Calculated properties

YbLuCd2 (Fm-3m); r²SCAN; volume per atom 25.1 Å³/atom
LaCuZnAs$_2$ (P3m1); PBE; volume per atom 21.5 Å³/atom